First-principles data

## thortveitite-type In2Ge2O7 (C2/m), at 12 GPa
PBE+D3 results
computed smallest valence-to-conduction band gap at the same k-point: 2.334 eV
lab value: In2Ge2O7 (C2/m) at ambient pressure: band gap = 4.43 eV